{"formula": "CuTa₂CS₂", "sg": "P3m1", "xc": "PBEsol", "lowest optical-branch frequency at the BZ center (negative for an imaginary mode) [cm⁻¹]": 91.70}
{"formula": "In₅AgCu₃", "sg": "I-4m2", "xc": "BLYP", "DOS within ~0.2 eV of E_F [states/eV per atom]": 0.327}
{"formula": "RbH₂I", "sg": "Pmmn", "xc": "r2SCAN+D3(BJ)", "remark": "doubtful: it relaxed to a cell whose proportions differ from the given one's by over 8%", "conduction-band effective mass [m₀]": 1.04}
{"formula": "Sn₃Si₂GeN₈", "sg": "Cm", "case": "pressure: 10 GPa", "xc": "r2SCAN+D3(BJ)", "atomic volume [A^3/atom]": 10.5}
{"formula": "D03 Fe₃Ge", "case": "spin polarization neglected", "xc": "PBEsol+SOC", "DOS within ~0.2 eV of E_F [states/eV per atom]": 3.084, "ΔE relative to the FM-initialized calculation [meV per Fe atom]": 329.5}
{"formula": "Ca4SbBr5", "sg": "C2/m", "xc": "PBEsol", "remark": "doubtful", "static dielectric constant": 8.3}
{"formula": "Y₂CN₂O₂", "sg": "P6₃/mmc", "xc": "BLYP", "remark": "doubtful: it includes the strain energy of another functional's geometry", "formation energy from the elements [eV atom⁻¹]": -2.45}
{"formula": "GeSi5C5Sn", "sg": "Pmm2", "xc": "r²SCAN", "optical reflectivity at a wavelength of 589 nm [%]": 18.39, "index of refraction n for 589 nm light": 2.465, "extinction coefficient k at 589 nm": 0.275, "index of refraction n for 193 nm light": 2.697, "extinction coefficient k at 193 nm": 2.347}
{"formula": "CsPdO6I", "sg": "P312", "xc": "PBEsol+DMFT", "max. long-lived d moment (PM state) [μ_B]": 0.035, "largest equal-time local magnetic moment of any d shell [μ_B]": 1.112}
{"formula": "FeRuIrMgC", "sg": "Pmmm", "xc": "PBEsol", "remark": "not the ground state", "lowest optical-branch frequency at the BZ center (negative for an imaginary mode) [cm⁻¹]": 83.00}
{"formula": "IrMnHfGe", "sg": "F-43m", "xc": "r²SCAN", "C44 [GPa]": 85.01, "Poisson's ratio (Voigt–Reuss–Hill average)": 0.319, "isotropic aggregate V_P [km/s]": 4.918, "transverse elastic wave velocity in the polycrystal [km/s]": 2.538, "Debye temperature derived from elastic moduli [K]": 346.0}
{"formula": "Ni₃Pd₃Fe₂", "sg": "Pmmm", "case": "-3% equibiaxial strain in (001), other strain components zero", "xc": "vdW-DF", "DOS within ~0.2 eV of E_F [states/eV per atom]": 0.771, "spin polarization P close to the Fermi level [%]": -62.55, "largest single-site spin moment (m_max) [μ_B]": 3.048}
{"formula": "ZnCd₆S₂Se₅", "sg": "R3m", "case": "biaxial ε_∥ = -2.4%, (0001) plane", "xc": "PBEsol", "directional harmonic mean hole mass ⟨1/m_h*⟩⁻¹ [m₀]": 0.194, "strain energy [meV atom⁻¹]": 9.489, "⟨σ_∥⟩ (tension positive) [GPa]": -2.272}
{"formula": "Ta2O5", "sg": "Pmmn", "case": "-0.5% uniaxial strain along [100]", "xc": "PBEsol", "calculated band-gap energy [eV]": 2.14, "measured": "unstrained Ta2O5 (phase not stated): band gap 4.0 eV (approximate)"}
{"formula": "AlTa₂HfC₄", "sg": "P1", "case": "P1 ordering, 58% unlike pairs", "xc": "optB88-vdW", "remark": "doubtful: it includes the strain energy of another functional's geometry", "formation energy from the elements [eV atom⁻¹]": -0.60}
{"formula": "ZrLiRbF₆", "sg": "P312", "xc": "PBEsol", "atomic volume [A^3/atom]": 17.1}
{"formula": "MoLaN₃", "sg": "P2₁/m", "case": "biaxial ε_∥ = +1%, (001) plane", "xc": "HSE06", "cell length a [Å]": 5.843, "b lattice parameter [Å]": 3.914, "unit-cell parameter c [Å]": 7.809, "density [g/cc]": 5.464, "mean NN distance [Å]": 1.970, "minimum distance from La to its nearest neighbors [Å]": 2.440}
{"formula": "Sr₃B₂O₆", "sg": "R-3c", "xc": "r²SCAN", "C33 [GPa]": 79.86, "C44 [GPa]": 15.83, "Poisson's ratio (Voigt–Reuss–Hill average)": 0.339, "isotropic aggregate V_P [km/s]": 5.374, "transverse elastic wave velocity in the polycrystal [km/s]": 2.654, "Debye temperature derived from elastic moduli [K]": 372.2}
{"formula": "LaAuSbBi", "sg": "Pmm2", "xc": "r²SCAN", "formation energy from the elements [eV atom⁻¹]": -0.80}
{"formula": "PtFeO₄", "sg": "Imm2", "xc": "r²SCAN", "remark": "without LO-TO splitting", "maximum zone-center phonon frequency (no LO-TO splitting) [cm⁻¹]": 830}
{"formula": "Al₂Ag₃Co₂", "sg": "C2/m", "xc": "EAM (force field)", "remark": "doubtful: it relaxed to a cell whose proportions differ from the given one's by over 8%", "Hill shear modulus [GPa]": 43.84, "isotropic Young's modulus in the Voigt–Reuss–Hill (VRH) scheme [GPa]": 118.1, "Poisson's ratio (Voigt–Reuss–Hill average)": 0.347, "isotropic aggregate V_P [km/s]": 4.931, "transverse elastic wave velocity in the polycrystal [km/s]": 2.384, "Debye temperature derived from elastic moduli [K]": 321.8}
{"formula": "Mg₆Pb₂Se₄Te₃S", "sg": "Fmm2", "xc": "r²SCAN", "atomic volume [A^3/atom]": 31.2}
{"formula": "H₂TaNbO₆", "sg": "R3", "xc": "evGW@r2SCAN", "calculated band-gap energy [eV]": 3.99}
{"formula": "LuScSi", "sg": "I4/mmm", "xc": "r²SCAN", "DOS within ~0.2 eV of E_F [states/eV per atom]": 0.993}